Calculations on cubic intermetallic HfZn5 (F-43m) (no spin) with r2SCAN yield a V/N of 15.4 Å³/atom. Calculations on monoclinic lanthanum yttrium germanide La5YGe4 (P2_1/m) with r2SCAN yield a V/N of 30.2 Å³/atom. With r2SCAN, we obtain for monoclinic intermetallic WRuIr2Pt (Cm) a V/N of 14.5 Å³/atom. Calculations on hexagonal BaGe2NbN5 (P6_3/mmc) (no spin) with r2SCAN yield a V/N of 15.0 Å³/atom.